DFT results

Crystal; Case; Method; Remark; Shortest H-Sn bond length between adsorbate and surface [Å]; Maximum change in B–H bond length upon adsorption [Å]
B₂H₆ + bare rutile SnO₂(110) system; intact molecule, surface coverage 0.78 nm^-2; r2SCAN+rVV10; at best metastable, as a reacted form is lower in r2SCAN+rVV10; 2.24; 0.022